DFT results

Within r²SCAN, the (041) surface plane of Ca3Au2Ge3 (Cmcm) (remark: perhaps lowered by a distortion) is found to have a surface formation energy of 0.8 J/m2.